First-principles data

hexagonal La2O3 [P-3m1, trigonal], Zr_La–Vac_O, charge 0, spin 1/2, on the O site with 4 La at a mean 2.39 Å, about Cs symmetry, nucleus: La with 7 O at 2.37 to 2.77 Å, 5.04 Å from the atom with the most spin; DFT-HSE06 (remark: hardly checked against measurements for such a metal; this charge is never the stable one; the orbital term is left out, and may be large; the isotropic part lacks core polarization); isotropic ¹³⁹La hyperfine coupling a: -8.35 MHz; axial ¹³⁹La hyperfine coupling b (A∥ = a + 2b): 1.88 MHz